Crystal	Space group	Functional	Remark	E_mix (ref. ZnSiO3 and ZnGeO3, both Ibam) [meV atom⁻¹]
Zn4SiGe3O12	Cm, monoclinic	HSE06	doubtful: it includes the strain energy of another functional's geometry	5.674